First-principles data

DFT (r2SCAN) gives body-centered cubic V (+0.75% uniaxial strain along [111]) a mean Fermi velocity ⟨vF⟩ of 4.102 10⁵ m/s, a direction-averaged Drude plasma frequency of 8.210 eV, a ħω_p,ab of 8.191 eV, a ħω_p,c of 8.246 eV, a product of resistivity and electron mean free path, averaged over directions of 3.511 10⁻¹⁶ Ω m² and a basal-plane ρλ of 3.531 10⁻¹⁶ Ω m². When unstrained V (Im-3m) is measured, the plasma energy is 4.92 eV (from infrared Drude fit, optical) and the plasma energy is 5.2 eV. optB88-vdW predicts that tetragonal Nb2MoZn in P4/mmm, No. 123 (remark: doubtful) has a mean Fermi velocity ⟨vF⟩ of 3.934 10⁵ m/s. r2SCAN-L gives PdSnBi2 in Cmmm (remark: doubtful) a mean Fermi velocity ⟨vF⟩ of 7.897 10⁵ m/s. SOGGA11 gives Ba2IrCu in R3m (at 2 GPa) (remark: doubtful) a mean Fermi velocity ⟨vF⟩ of 2.526 10⁵ m/s. M06-SX predicts that cubic RhIn2 in Fm-3m, No. 225 has a mean Fermi velocity ⟨vF⟩ of 12.31 10⁵ m/s. MS-B86bl gives tetragonal AlGa2Ge in P4/mmm, No. 123 (remark: doubtful) a mean Fermi velocity ⟨vF⟩ of 11.60 10⁵ m/s. SCAN predicts that HfTaAl2 in P4/mmm (remark: doubtful) has a mean Fermi velocity ⟨vF⟩ of 5.383 10⁵ m/s. DFT (r2SCAN) gives L12 Ni3Mn in Pm-3m, No. 221 (remark: doubtful) a mean Fermi velocity ⟨vF⟩ of 4.205 10⁵ m/s. DFT (PBEsol) predicts that tetragonal BaSrPt in I4mm, No. 107 (remark: doubtful) has a mean Fermi velocity ⟨vF⟩ of 2.900 10⁵ m/s. DFT (r2SCAN) predicts that SrSbAs in P3m1 (on the lattice of BaSbAs) (remark: doubtful) has a mean Fermi velocity ⟨vF⟩ of 5.441 10⁵ m/s and an out-of-plane (c-axis) ρλ product of 163.5 10⁻¹⁶ Ω m². hybrid DFT (HSE06) gives Cu3Au-type PtCu3 (+1.2% biaxial strain in the (001) plane) (remark: doubtful) a mean Fermi velocity ⟨vF⟩ of 8.459 10⁵ m/s. SOGGA11 predicts that tetragonal Ta2RhCo in P4/mmm, No. 123 (remark: doubtful) has a mean Fermi velocity ⟨vF⟩ of 3.684 10⁵ m/s.